First-principles data

amorphous InGaZnO4 (cooled at 270 K/ps), O atom (bonded to 3 In and 1 Zn; 2.92 Å from the defect) at an O vacancy (charge 0; the missing O was bonded to 2 In and 2 Zn; nearest metals In at 1.4 Å, Zn at 2.0 Å, Zn at 2.0 Å, Zn at 3.3 Å and Ga at 3.3 Å); LAK on r2SCAN geometries (remark: such values missed their lab check; a learned potential made the glass; the structure isn't a minimum in HSE06; includes a lasting rearrangement of the glass); C_Q(¹⁷O) -2.52 MHz